DFT results

Formula & Symmetry & Functional & Volume per atom [Å^3/atom] \\
\hline
Ga₃In₂N₃As₂ & R3m, #160 & DFT-r2SCAN & 17.3 \\